First-principles data

Calculations on calcium incorporated on the zinc sublattice in wurtzite zinc monoxide (P6₃mc, No. 186) (neutral defects, 1 × 10²⁰ cm⁻³, directionally averaged) with HSE06 (partly with r²SCAN force constants) + T-matrix and Boltzmann transport (remark: the same calculation in r2SCAN missed its lab check) yield a κ_L reduction at 300 K of 18 % and an excess thermal resistivity at 300 K of 4.2 m K/kW.
With r²SCAN + T-matrix and Boltzmann transport, we obtain for the chromium interstitial in zinc-blende boron monophosphide (F-43m, No. 216) (uncharged defects, concentration 1×10^20 cm^-3) (remark: this method missed its lab check) a κ_L reduction at 300 K of 63 % and an excess thermal resistivity at 300 K of 3.6 m K/kW.
Calculations on the magnesium interstitial in 4H-carborundum (polytype 4H, defect charge +2, defect conc. 1E20/cm3, excl. free-carrier scattering, directional avg.) with PBEsol (partly with r²SCAN force constants) + T-matrix and Boltzmann transport (remark: the same calculation in r2SCAN missed its lab check on dopants that give free carriers; the defect's scattering is probably a little low; from a small supercell, whose images affect the defect strongly) yield a κ_L reduction at 300 K of 38 % and an excess thermal resistivity at 300 K of 1.4 m K/kW.
Calculations on the nitrogen interstitial in MgO (magnesium monoxide) (Fm-3m, No. 225) (charge state -1, free-carrier scattering neglected, defect concentration 1 × 10²⁰ cm⁻³) with HSE06 (partly with r²SCAN force constants) + T-matrix and Boltzmann transport (remark: the same calculation in r2SCAN missed its lab check on dopants that give free carriers; the defect's scattering is probably a little low) yield a κ_L reduction at 300 K of 27 % and an excess thermal resistivity at 300 K of 6.9 m K/kW.
Calculations on aluminum incorporated on the hafnium sublattice in m-hafnium(IV) oxide (defect charge +1, conc. 1E20 cm-3, w/o free-carrier scattering, directional avg.) with r²SCAN + T-matrix and Boltzmann transport (remark: this method missed its lab check on dopants that give free carriers; the defect's scattering is probably a little low; the host's anharmonic force constants fit less well than usual) yield a κ_L reduction at 300 K of 29 % and an excess thermal resistivity at 300 K of 32 m K/kW.
Calculations on a substitutional oxygen impurity in germanium-I (spin-1/2 defects of charge -1 at 1×10²⁰ cm⁻³, off-site O in a vacancy-interstitial-type geometry, free-carrier scattering omitted) with r²SCAN + T-matrix and Boltzmann transport (remark: this method missed its lab check on dopants that give free carriers; leaves out scattering by the defect's spin or reorientation; rough, as an atom is too loosely held to be harmonic) yield a κ_L reduction at 300 K of 63 % and an excess thermal resistivity at 300 K of 28 m K/kW.
With PBEsol (partly with r²SCAN force constants) + T-matrix and Boltzmann transport, we obtain for In on Al's site in wurtzite AlN (P63mc) (neutral, 1e20 defects/cm³, averaged over directions) (remark: the same calculation in r2SCAN missed its lab check) a κ_L reduction at 300 K of 59 % and an excess thermal resistivity at 300 K of 4.6 m K/kW.
Calculations on antimony incorporated on the zinc sublattice in ZnInGaO₄ (IGZO) (R3m, No. 160) (ordered cell, q = +3, no phonon-electron scattering, n_def = 1e20 cm⁻³, isotropic average) with HSE06 (partly with r²SCAN force constants) + T-matrix and Boltzmann transport (remark: the same calculation in r2SCAN missed its lab check on dopants that give free carriers; the defect's scattering is probably a little low; the real, disordered material conducts heat much less well; probably a little high, from the phonon mesh) yield a κ_L reduction at 300 K of 28 % and an excess thermal resistivity at 300 K of 15 m K/kW.
With PBEsol (partly with r²SCAN force constants) + T-matrix and Boltzmann transport, we obtain for antimony incorporated on the gallium sublattice in 3C-gallium monophosphide (charge state +2, free-carrier scattering neglected, defect concentration 1 × 10²⁰ cm⁻³) (remark: the same calculation in r2SCAN missed its lab check on dopants that give free carriers; the defect's scattering is probably a little low) a κ_L reduction at 300 K of 45 % and an excess thermal resistivity at 300 K of 8.3 m K/kW.
With PBEsol (partly with r²SCAN force constants) + T-matrix and Boltzmann transport, we obtain for carbon incorporated on the oxygen sublattice in corundum-type gallium sesquioxide (charge state +4, off-site C (interstitial–vacancy-like), free-carrier scattering neglected, defect concentration 1×10²⁰ cm⁻³, directionally averaged) (remark: the same calculation in r2SCAN missed its lab check on dopants that give free carriers; the defect's scattering is probably a little low) a κ_L reduction at 300 K of 40 % and an excess thermal resistivity at 300 K of 44 m K/kW.
With HSE06 (partly with r²SCAN force constants) + T-matrix and Boltzmann transport, we obtain for hafnium incorporated on the indium sublattice in bixbyite diindium trioxide (1 × 10²⁰ cm⁻³ defects in the +1 charge state on C2 indium sites, excluding phonon scattering by free carriers) (remark: the same calculation in r2SCAN missed its lab check on dopants that give free carriers; the defect's scattering is probably a little low) a κ_L reduction at 300 K of 4.0 % and an excess thermal resistivity at 300 K of 3.3 m K/kW.
With PBEsol (partly with r²SCAN force constants) + T-matrix and Boltzmann transport, we obtain for nitrogen incorporated on the arsenic sublattice in zinc-blende indium monoarsenide (F-43m, No. 216) (uncharged defects, concentration 1×10^20 cm^-3) (remark: the same calculation in r2SCAN missed its lab check; the host's gap nearly or wholly closes in this functional) a κ_L reduction at 300 K of 24 % and an excess thermal resistivity at 300 K of 15 m K/kW.